Formula; Space group; Functional; Result
Ca5P3; Pnma, No. 62; r2SCAN+rVV10 shifted to the HSE06 gap; "computed absorption onset energy minus bandgap 0.17 eV; direct absorption edge (α = 10 μm⁻¹) 1.41 eV; linear absorption coefficient (direct transitions, 589 nm) 5.7 per μm; ideal solar cell efficiency η (thickness L = 0.5 μm, direct absorption) 25.1 %"
Sn4Pd3MgSr2; P-4m2, No. 115; DFT-r2SCAN; cell volume per atom 24.0 A^3/atom
InSb4Te7; P-3m1, No. 164; r2SCAN+rVV10; "Drude plasma energy ħΩ_p 1.44 eV; root-mean-square Fermi velocity 3.14 ×10⁵ m/s; ρ·λ 78.2 ×10⁻¹⁶ Ω m²; minimum plasma frequency 0.87 eV; maximum plasma frequency 1.66 eV; product of resistivity and electron mean free path along the most favourable axis 61.0 ×10⁻¹⁶ Ω m²"
Cd2SO6H2; C2/c, No. 15; DFT-r2SCAN; "elastic tensor component C44 29.9 GPa; elastic tensor component C55 24.6 GPa; elastic tensor component C66 24.4 GPa; elastic tensor component C15 7.3 GPa; elastic tensor component C25 -3.9 GPa; elastic tensor component C35 13.1 GPa"
K3Mg2NiF9; P-3m1; DFT-HSE06; computed E_g 6.61 eV
Nb10Ti; C2/m, No. 12; DFT-r2SCAN; "interband contribution to ε_2 at 3 eV 18; interband contribution to ε_2 at 5 eV 18"
Sr3BCNCl2; Pnma, No. 62; DFT-r2SCAN; "Pugh's ratio B/G 3.60; P-wave velocity V_P 4.37 km/s; shear sound velocity 1.97 km/s; average speed of sound 2.22 km/s; Debye temperature θ_D 237 K; minimal lattice thermal conductivity (k_min) 0.59 W m⁻¹ K⁻¹"
LaBaSi2; Cmcm, No. 63; DFT-r2SCAN; "mean atoms-in-molecules (AIM) basin volume for Ba 32.6 Å³; mean atoms-in-molecules (AIM) basin volume for La 28.6 Å³; mean atoms-in-molecules (AIM) basin volume for Si 28.6 Å³"
PbCdSe2O6; R-3, No. 148; DFT-r2SCAN; "energy above the ground-state hull 61 meV atom⁻¹; crystal binding energy relative to isolated atoms 3.66 eV atom⁻¹; theoretical density 6.17 g cm⁻³; formation energy E_f calculated with spin–orbit coupling (SOC) -1.018 eV atom⁻¹"
Ca3Ag2Br8; C2/m; r2SCAN+rVV10; "number of electrons in occupied 4d states per Ag atom 9.9; silver 4d band centre (filled states only, valence band top at zero) -1.78 eV; number of electrons in occupied 4p states per Br atom 5.7; bromine 4p band centre (filled states only, valence band top at zero) -1.70 eV"
Nb6Pd5Au; Immm; DFT-r2SCAN; "mean Bader charge on niobium atoms 0.91 e; mean Bader charge on palladium atoms -0.86 e; mean Bader charge on gold atoms -1.12 e"
AlGa; P-1, No. 2; DFT-r2SCAN; "shear modulus 14.3 GPa; elastic modulus (E) 40.4 GPa; Poisson's ratio ν 0.41; theoretical density 4.84 g cm⁻³; modulus of hydrostatic compression 73.5 GPa; Ranganathan–Ostoja-Starzewski anisotropy index 0.47"